Computed values

Crystal; Space group; Theory; Calculated band gap [eV]
Zn3Ag2; P-3m1, #164; PBEsol; 0.00